{"formula": "InGaZnO4 (amorphous, quench rate = 3 K/ps)", "case": "Zn atom (neighbours O at 1.90, 1.90 and 2.02 Å; nearest metal Zn at 3.00 Å; 1.75 Å from the defect) at an O vacancy (charge +1; the missing O was bonded to 2 In, 1 Ga and 1 Zn; nearest metals Zn at 1.8 Å, In at 2.0 Å, Ga at 2.1 Å, In at 3.1 Å and Ga at 3.6 Å)", "xc": "r2SCAN", "remark": "a learned potential made the glass; it may ionize in a larger cell; this form is never the stable one in HSE06", "s-like net spin within the atom's PAW radius [electrons]": 0.019, "on-site p spin magnetisation within the PAW radius [electrons]": 0.029, "d spin density integrated over the atom's PAW sphere [electrons]": 0.022}